Relaxed structures from a DFT study of an In dangling bond (backed by two As and two O) near the interface of Al2O3 on In-terminated InAs(001)

They can include metastable forms and reference structures, such as a clean host or a free molecule. Learned potentials proposed many of the starting structures, and made any amorphous part.

A reaction's end (Al62As40H2In48O104, charge +1, net moment 1 μB), relaxed in HSE06:
256
Lattice="12.2171 0 0 0 12.2171 0 -0.1269 -0.2775 28.9809" pbc="T T T"
In 3.295 5.482 0.032
In 2.671 0.216 0.311
In 6.313 8.773 0.508
In 6.153 3.071 0.645
In 8.944 6.16 0.615
In 11.937 9.07 0.569
In 9.267 11.811 0.661
As 1.369 4.239 1.443
As 4.434 7.367 1.657
As 4.388 1.529 1.85
As 1.442 10.641 1.805
As 10.716 1.393 1.875
As 7.4 10.626 2.003
As 10.598 7.478 2.131
As 7.519 4.637 2.179
In 2.981 9.014 3.232
In 2.835 3.039 3.334
In 0.048 5.849 3.266
In 5.876 -0.025 3.439
In 9.128 2.965 3.394
In 5.862 6.092 3.532
In 9.009 9.085 3.483
In -0.014 12.129 3.46
As 1.459 7.502 4.811
As 7.516 1.46 4.887
As 10.668 4.478 4.902
As 4.408 10.557 4.886
As 10.588 10.625 4.936
As 1.445 1.484 4.964
As 4.353 4.493 4.959
As 7.458 7.595 5
In 5.97 2.973 6.424
In 9.061 6.014 6.391
In 12.108 9.013 6.378
In 2.943 12.12 6.448
In 9.023 12.143 6.441
In 12.107 2.973 6.489
In 2.899 6.064 6.487
In 5.948 9.124 6.503
As 7.497 4.524 7.938
As 1.385 10.579 7.929
As 4.46 1.444 7.985
As 10.531 1.473 7.971
As 1.378 4.532 8.02
As 10.561 7.532 7.964
As 4.436 7.57 8.02
As 7.487 10.651 8.005
In 12.082 -0.077 9.423
In 2.935 3.007 9.496
In 9.01 3.016 9.483
In 5.963 6.008 9.514
In 2.917 9.126 9.515
In 9.001 9.062 9.473
In 5.971 -0.055 9.557
In 12.038 6.01 9.552
As 10.516 10.668 10.944
As 1.375 1.461 10.982
As 1.384 7.569 11.025
As 7.462 7.553 11.05
As 7.471 1.554 11.052
As 4.44 4.491 11.098
As 10.519 4.466 11.122
As 4.431 10.634 11.085
In 12.125 9.222 12.416
In 2.905 0.013 12.548
In 9.022 0.001 12.475
In 11.995 2.811 12.585
In 8.873 5.93 12.58
In 2.958 6.129 12.572
In 5.841 8.97 12.607
In 5.96 2.991 12.691
As 10.366 7.787 13.799
As 7.364 10.747 13.911
As 1.517 4.305 13.996
As 1.262 10.808 14.031
As 10.558 1.294 14.246
As 4.476 1.373 14.242
As 7.389 4.562 14.301
As 4.439 7.449 14.269
H 11.329 7.16 14.783
In 2.95 9.393 15.341
In 9.177 9.603 15.294
In 8.815 2.743 15.533
In 3.306 3.212 15.639
In 5.974 11.996 15.779
In 0.309 5.47 15.859
In 11.957 11.951 15.945
O 7.295 1.472 16.237
In 6.069 5.883 16.28
O 11.05 10.026 16.293
O 4.719 10.13 16.259
O 6.872 7.941 16.591
O 4.188 4.782 16.686
O 10.77 5.669 16.663
O 1.687 6.548 17.014
Al 5.319 8.681 17.068
O 1.483 -0.053 17.207
O 8.34 10.235 17.212
O 2.42 2.566 17.442
O 1.882 9.43 17.4
O 9.44 3.041 17.527
O 7.889 5.34 17.519
O 4.487 7.22 17.538
Al 9.454 6.22 17.567
O 9.499 8.006 17.634
O 11.637 1.367 17.672
Al 3.291 5.924 17.767
Al 10.792 9.245 17.843
Al 7.794 8.668 17.942
Al 7.28 1.381 17.975
Al 1.12 1.473 18.025
O 6.104 0.065 18.076
Al 1.366 7.924 18.081
Al 2.009 10.94 18.331
O 6.037 9.496 18.51
O 8.801 0.693 18.576
Al 8.441 3.974 18.641
Al 8.81 11.185 18.598
Al 10.337 1.983 18.735
O 6.966 2.909 18.812
O 12.008 8.368 18.814
O 10.516 10.708 18.807
O 3.563 11.136 18.947
Al 5.24 11.063 18.954
Al 2.929 3.05 19.087
O 2.636 4.782 19.071
O 9.598 5.602 19.27
O 2.401 7.29 19.326
O 5.493 5.107 19.448
O 7.542 7.612 19.405
O 1.682 1.909 19.71
O 11.78 3.385 19.688
O 8.146 10.097 19.837
O 0.892 11.425 19.783
O 9.365 3.133 20.036
Al 6.264 6.502 19.983
O 4.338 2.572 20.062
Al 5.862 3.536 20.059
Al 11.334 11.475 20.15
O 0.038 6.064 20.166
O 10.776 0.928 20.304
Al 10.926 4.8 20.253
Al 6.586 9.105 20.318
Al 1.787 5.61 20.428
O 5.224 7.856 20.395
Al 11.642 7.724 20.51
Al 3.506 7.833 20.57
Al 8.961 6.586 20.73
O 5.627 10.663 20.733
O 9.9 8.081 20.827
Al 0.564 2.705 21.013
O 2.972 9.364 21.218
Al 1.662 -0.09 21.288
O 7.389 6.063 21.289
Al 9.981 2.153 21.383
Al 8.992 9.698 21.39
O 3.407 0 21.538
O 2.998 6.428 21.504
O 10.648 10.494 21.479
O 5.987 1.017 21.629
Al 4.277 1.581 21.607
O 6.715 3.547 21.604
O 1.502 4.174 21.55
O 10.098 5.492 21.692
O 0.32 8.21 21.889
Al 4.114 10.566 21.886
O 7.41 8.793 21.965
O 1.004 1.298 22.076
O 11.324 2.794 22.32
O 0.87 10.913 22.335
O 8.325 11.174 22.266
Al 6.626 11.69 22.271
O 8.769 1.664 22.505
Al 1.657 9.313 22.466
Al 7.039 2.127 22.625
Al 7.032 5.128 22.746
O 3.884 2.625 22.901
O 5.222 5.126 22.971
Al 3.956 6.356 22.966
Al 11.475 10.778 23.041
O 4.81 7.854 23.096
O 5.377 10.848 23.134
Al 1.352 4.567 23.311
O 0.005 5.646 23.415
Al 6.508 8.122 23.401
Al 8.975 0.124 23.517
O 10.865 0.21 23.452
Al -0.006 1.592 23.528
O 8.497 4.421 23.481
Al 10.312 5.23 23.512
O 3.019 10.366 23.557
O 7.136 0.495 23.8
Al 0.006 7.488 23.76
O 1.781 8.21 23.802
Al 4.775 3.688 23.906
O 2.745 5.505 24.027
O 7.176 6.588 23.997
O 11.557 9.394 24.104
O 6.374 2.846 24.158
O 0.943 3.105 24.208
O 10.373 6.896 24.211
Al 4.275 11.266 24.41
O 4.509 0.641 25.006
O 6.546 9.058 24.964
Al 2.668 9.155 25.035
O 8.941 11.261 24.973
Al 8.358 3.624 25.07
O 0.688 0.847 25.156
O 10.126 4.132 25.175
Al 6.494 1.251 25.336
O 4.504 4.528 25.514
O 0.319 7.533 25.636
Al 7.467 10.435 25.565
Al 3.348 5.907 25.702
O 3.572 7.709 25.71
O 8.197 1.99 25.828
Al 1.291 2.43 25.807
Al 7.303 6.38 25.792
O 4.197 10.125 25.756
Al 11.982 9.3 25.86
Al 10.436 6.955 25.966
O 1.436 10.137 25.969
O 7.267 4.596 26.129
Al 5.186 8.405 26.19
O 6.433 11.714 26.225
O 11.39 10.954 26.372
Al 0.702 11.778 26.389
O 8.746 7.064 26.493
Al 4.09 1.37 26.565
O 5.625 2.234 26.64
O 2.785 2.4 26.578
O 5.846 6.854 26.582
Al 9.701 11.097 26.621
Al 5.661 4.025 26.749
Al 10.931 4.031 26.735
O 10.664 8.509 26.813
O 0.21 3.145 26.958
O 11.372 5.726 26.961
O 8.367 9.934 26.964
O 2.262 5.684 27.066
Al 0.717 6.622 27.134
Al 5.076 10.965 27.099
Al 8.72 1.799 27.561
O 4.008 -0.029 27.7
O 9.425 0.187 27.71
O 5.464 9.389 27.723
O 10.084 2.892 27.792
Al 9.091 8.547 27.752
O 0.973 0.399 27.944
H 9.205 5.025 28.183
O 4.996 4.257 28.366
O 0.855 7.661 28.465
O 7.519 1.767 28.772
In 11.947 2.11 28.777
O 8.019 7.744 28.939
O 10.049 9.772 28.891
